Computed values

At the transition-state theory on r²SCAN+rVV10 with RPBE's prefactor level, a single Mo adatom at an A step (with a square microfacet) of Co(0001) (remark: this method missed its lab check on barriers; functionals disagree on its spin) shows a single-path rate of terrace migration by hopping at 25 °C of 1.8e+08 s⁻¹, a single-path rate of terrace migration by hopping at 100 °C of 1.3e+09 s⁻¹, a single-path rate of terrace migration by hopping at 250 °C of 1.2e+10 s⁻¹ and a single-path rate of terrace migration by hopping at 400 °C of 4.2e+10 s⁻¹.

According to transition-state theory on r²SCAN+rVV10, a single Al adatom at a densely packed step edge of Mo(110) (remark: this method missed its lab check on barriers; the slab's magnetism may be an artefact) has a single-path rate of terrace migration by hopping at 25 °C of 8200 s⁻¹, a single-path rate of terrace migration by hopping at 100 °C of 460000 s⁻¹, a single-path rate of terrace migration by hopping at 250 °C of 4.6e+07 s⁻¹ and a single-path rate of terrace migration by hopping at 400 °C of 5.9e+08 s⁻¹.